compound  case  theory  remark  E_elec(products) − E_elec(reactants) [eV]  Gibbs reaction energy at 200 °C, all gases at 1 bar each [eV]  Gibbs reaction energy at 300 °C, all gases at 1 bar each [eV]  Gibbs reaction energy at 400 °C, all gases at 1 bar each [eV]
the reaction MoCp(CO)2(NO)(g) + 1/4 CH3CH(CH3)OH(g) → Mo(s) + 1/4 CH3C(CH3)O(g) + 11/8 CH2CHCCH(g) + 3/2 CO2(g) + 1/2 N2(g)  -  optB88-vdW//rev-vdW-DF2  this method missed its lab check, putting depositions too far uphill  1.68  -0.29  -0.66  -1.04
the reaction 3 Ir(acac)3(g) + 5/2 Si2H6(g) → Ir3Si5(s) + 9/2 CH3CHCH2(g) + 9 CH2CO(g) + 9/2 C2H4(g) + 9/2 CO2(g) + 15/2 H2(g)  acac: acetylacetonate  r2SCAN+rVV10//rev-vdW-DF2  this method missed its lab check, putting depositions too far uphill  10.66  -9.40  -13.13  -16.84